Computed values

Formula  Space group  System  Theory  Remark  Result
cubic GaSb (gallium antimonide)  F-43m, cubic  under [110] uniaxial compressive stress  r²SCAN  -  ε_trans (⊥ load, ⊥ [001]) at ε_axial = −12% 0.9 %; ε_trans (⊥ load, ⊥ [001]) at ε_axial = −14% 1.5 %; ε_trans (⊥ load, ⊥ [001]) at ε_axial = −14.6% 2.2 %; ε_trans (⊥ load, ⊥ [001]) at ε_axial = −16% 4.1 %
hexagonal V2AlC (vanadium aluminum carbide)  P6_3/mmc, hexagonal  MAX-phase structure under uniaxial tensile stress along [10-10], lateral and shear stresses relaxed to zero  r²SCAN  -  transverse strain along [-12-10] at 15% tensile strain -1.3 %; transverse strain along [-12-10] at 17.5% tensile strain -1.5 %; transverse strain along [-12-10] at 20% tensile strain -1.6 %; transverse strain along [-12-10] at 22.5% tensile strain -1.8 %; transverse strain along [-12-10] at 25% tensile strain -1.9 %; transverse strain along [-12-10] at 27.5% tensile strain -2.0 %
cubic AlAs (aluminum arsenide)  F-43m, cubic  stretched along [100] with all other stress components relaxed to a constant 8 GPa hydrostatic pressure, stress and strain in excess of their hydrostatic values  r²SCAN  past the first instability in r2SCAN  transverse strain ε⊥ orthogonal to [010] and the load under an applied tensile strain of 22.5% -6.0 %; transverse strain ε⊥ orthogonal to [010] and the load under an applied tensile strain of 25% -6.4 %; transverse strain ε⊥ orthogonal to [010] and the load under an applied tensile strain of 27.5% -6.8 %; transverse strain ε⊥ orthogonal to [010] and the load under an applied tensile strain of 30% -7.5 %; transverse strain ε⊥ orthogonal to [010] and the load under an applied tensile strain of 32.5% -8.5 %; transverse strain ε⊥ orthogonal to [010] and the load under an applied tensile strain of 35% -10.3 %
ZrO2  P42/nmc  tetragonal structure, in tension along [110], other stresses relaxed  r²SCAN  -  transverse strain along [001] at 1% tensile strain -0.2 %; transverse strain along [001] at 2.5% tensile strain -0.3 %
InP (indium phosphide)  F-43m, cubic  ordered Y-for-In substitution (1 per 8 In sites), electrically neutral F-43m cell of In7YP8, tensile test along [111], fully relaxed apart from the imposed strain  r²SCAN  -  transverse strain along [1-10] at 1% tensile strain -0.3 %; transverse strain along [1-10] at 2.5% tensile strain -0.7 %; transverse strain along [1-10] at 5% tensile strain -1.3 %; transverse strain along [1-10] at 7.5% tensile strain -1.8 %; transverse strain along [1-10] at 10% tensile strain -2.2 %; transverse strain along [1-10] at 12.5% tensile strain -2.6 %
SiC  F-43m  under a constant hydrostatic pressure of 8 GPa, in tension along [100], other stresses relaxed, stress and strain counted from the hydrostatic state  r²SCAN  -  transverse strain ε⊥ orthogonal to [010] and the load under an applied tensile strain of 30% -2.7 %; transverse strain ε⊥ orthogonal to [010] and the load under an applied tensile strain of 32.5% -2.4 %; transverse strain ε⊥ orthogonal to [010] and the load under an applied tensile strain of 35% -2.7 %; transverse strain ε⊥ orthogonal to [010] and the load under an applied tensile strain of 37.5% -2.9 %; transverse strain ε⊥ orthogonal to [010] and the load under an applied tensile strain of 40% -3.6 %
hexagonal Pd2Si (palladium silicide)  P-62m, hexagonal  Fe2P-type, uniaxial tension along [2-1-10], other stress components relaxed  r²SCAN  -  transverse strain along [0001] at 13.8% tensile strain -6.2 %; transverse strain along [0001] at 14.3% tensile strain -6.6 %; transverse strain along [0001] at 15% tensile strain -7.3 %; transverse strain along [0001] at 17.5% tensile strain -9.7 %
Mo (molybdenum)  Im-3m, cubic  ordered Cd-for-Mo substitution (1 per 16 Mo sites), Mo15Cd cell in Pm-3m, no net charge, uniaxial-stress tension in [100], other stress components zero  r²SCAN  -  transverse strain along [010] at 12.5% tensile strain -3.7 %; transverse strain along [010] at 13.8% tensile strain -4.2 %; transverse strain along [010] at 15% tensile strain -4.7 %
Ge (germanium)  Fd-3m, cubic  ordered Si-for-Ge substitution (1 per 32 Ge sites), electrically neutral I-43m cell of Ge31Si, tensile test along [111], fully relaxed apart from the imposed strain  r²SCAN  -  transverse strain ε⊥ orthogonal to [1-10] and the load under an applied tensile strain of 15% -1.2 %; transverse strain ε⊥ orthogonal to [1-10] and the load under an applied tensile strain of 17.5% -1.3 %; transverse strain ε⊥ orthogonal to [1-10] and the load under an applied tensile strain of 20% -1.3 %
cubic RuSi (ruthenium monosilicide)  Pm-3m, cubic  under [111] uniaxial compressive stress  r²SCAN  -  lateral strain in the [1-10] direction at 0.8% axial compression 0.3 %; lateral strain in the [1-10] direction at 2% axial compression 0.8 %; lateral strain in the [1-10] direction at 4% axial compression 1.6 %; lateral strain in the [1-10] direction at 6% axial compression 2.3 %; lateral strain in the [1-10] direction at 8% axial compression 3.0 %; lateral strain in the [1-10] direction at 10% axial compression 3.7 %
cubic RhSi (rhodium silicide)  P2_13, cubic  B20 structure, uniaxial tension along [100]  r²SCAN  -  transverse strain ε⊥ orthogonal to [010] and the load under an applied tensile strain of 1% -0.3 %; transverse strain ε⊥ orthogonal to [010] and the load under an applied tensile strain of 2.5% -0.8 %; transverse strain ε⊥ orthogonal to [010] and the load under an applied tensile strain of 3.8% -1.2 %; transverse strain ε⊥ orthogonal to [010] and the load under an applied tensile strain of 4.4% -1.4 %; transverse strain ε⊥ orthogonal to [010] and the load under an applied tensile strain of 5% -1.6 %; transverse strain ε⊥ orthogonal to [010] and the load under an applied tensile strain of 5.4% -1.7 %
cubic BP (boron phosphide)  F-43m, cubic  tensile loading in the [111] direction, uniaxial stress state  r²SCAN  -  transverse strain along [1-10] at 15% tensile strain -0.6 %; transverse strain along [1-10] at 17.5% tensile strain -0.6 %